- an intermediate of the gas-phase ligand exchange TaCl5 + AlI3 → TaCl4I + AlClI2, singlet, with both the old and the new bonds: PBE0-D3(BJ)//ωB97X-D3(BJ) (remark: not checked against measurements) enthalpy relative to the separated reactants at 298 K -88.5 kJ mol⁻¹
- product complex of the gas-phase ligand exchange ScCl3 + Al(N(CH3)2)3 → Sc(N(CH3)2)Cl2 + Al(N(CH3)2)2Cl, singlet: PBE0-D3(BJ)//ωB97X-D3(BJ) (remark: not checked against measurements) enthalpy relative to the separated reactants at 298 K -257.7 kJ mol⁻¹
- reactant complex of the gas-phase protolysis WH2Cp2 + CH3OH → WH(CH3O)Cp2 + H2, singlet: PW6B95-D3(BJ)//ωB97X-D3(BJ) (remark: not checked against measurements) enthalpy relative to the separated reactants at 298 K -27.7 kJ mol⁻¹
- product complex of the gas-phase reaction Hf(CH3CH(CH3)O)4 + SiH3OH → Hf(CH3CH(CH3)O)3(OSiH3) + CH3CH(CH3)OH, singlet; second reactant: a molecular model of a lone silanol, in its smallest model; surface modeled: silica: PBE0-D3(BJ)//ωB97X-D3(BJ) (remark: not checked against measurements) enthalpy relative to the separated reactants at 298 K -79.8 kJ mol⁻¹
- the reactant complex of the gas-phase protolysis Ti(N(CH3)2)4 + HCOOH → Ti(N(CH3)2)3(HCOO) + HN(CH3)2, singlet: PW6B95-D3(BJ)//ωB97X-D3(BJ) (remark: not checked against measurements) enthalpy relative to the separated reactants at 298 K -46.9 kJ mol⁻¹
- reactant complex of the gas-phase protolysis MoH2Cp2 + HI → MoH2CpI + CpH, singlet: PBE0-D3(BJ)//ωB97X-D3(BJ) (remark: not checked against measurements) enthalpy relative to the separated reactants at 298 K -38.4 kJ mol⁻¹
- the product complex of the gas-phase ligand exchange SiH3N(CH3)2 + Al(C2H5)3 → SiH2(CH2CH3)(N(CH3)2) + AlH(C2H5)2, singlet: PW6B95-D3(BJ)//ωB97X-D3(BJ) (remark: not checked against measurements) enthalpy relative to the separated reactants at 298 K -114.1 kJ mol⁻¹
- reactant complex of the gas-phase oxidative addition Ir(acac) + HI → IrH(acac)I, singlet; acac: acetylacetonate: ωB97M-V//ωB97X-D3(BJ) (remark: not checked against measurements) enthalpy relative to the separated reactants at 298 K -116.4 kJ mol⁻¹
- the product complex of the gas-phase protolysis IrCp(CO)2 + CH3OH → Ir(CH3O)(CO)2 + CpH, singlet: r²SCAN-D4//ωB97X-D3(BJ) (remark: not checked against measurements) enthalpy relative to the separated reactants at 298 K 35.6 kJ mol⁻¹
- WH(O)2Cl···SiH3SiH2Cl product complex formed by gas-phase ligand exchange between WO2Cl2 and Si2H6, singlet: r²SCAN-D4//ωB97X-D3(BJ) (remark: not checked against measurements) enthalpy relative to the separated reactants at 298 K 32.5 kJ mol⁻¹
- product complex of the gas-phase ligand exchange Cu(iPr-amd) + AlH3 → CuH + AlH2(iPr-amd), singlet; iPr-amd: N,N'-diisopropylacetamidinate: PW6B95-D3(BJ)//ωB97X-D3(BJ) (remark: not checked against measurements) enthalpy relative to the separated reactants at 298 K -276.1 kJ mol⁻¹
- reactant complex of the gas-phase reaction HfCpCl3 + SiH3OH → Hf(OSiH3)CpCl2 + HCl, singlet; second reactant: a molecular model of a lone silanol, in its smallest model; surface modeled: silica: PW6B95-D3(BJ)//ωB97X-D3(BJ) (remark: not checked against measurements) enthalpy relative to the separated reactants at 298 K -46.4 kJ mol⁻¹